{"compound": "(110) surface of zinc-blende ZnS with a H2S coverage of one per top Zn, one third of it dissociated into SH and H", "system": "etch step *Zn + *SH + HCl(g) → *Zn-Cl + H2S(g) (HCl turning SH into H2S), surface unit cell of 1.22 nm²", "method": "HSE06-D3(BJ)//r²SCAN+rVV10", "remark": "not checked against measurements; the reference surface relaxed to a lower form", "E_ads before reaction (negative = bound) [eV]": -0.37, "reaction energy from the separated reactants to the separated products [eV]": -0.33, "most favorable ΔEr among the sites examined, with reactants and products both at infinite separation [eV]": -0.35}
{"compound": "perovskite superlattice with SrZrO3 and BaZrO3 layered parallel to the (111) plane", "system": "(m, n) = (2, 2) cation planes, stress σ = 0, SG P-1, pc axes a ≤ b ≤ c", "method": "DFT-LDA", "remark": "not checked against measurements", "a [angstrom]": 4.088, "unit-cell edge length b [angstrom]": 4.109, "c [angstrom]": 4.111, "Vf.u. [Å^3]": 69.04, "mean metal–anion–metal bridging angle between octahedra [degrees]": 161.3, "maximum angular distortion of the unit cell from 90° [degrees]": 0.1}